First-principles data

Experimentally, KF (Fm-3m) has an ionisation energy of 10.44 eV (photoelectric threshold). GGA-PBEsol gives a (001)-oriented rock-salt potassium fluoride surface (10.6 Å thick film) an E_vac − E_VBM of 6.1 eV.